Calculated properties

* PbNbS₂ (space group P3m1): r²SCAN ΔEf -1.0 eV per atom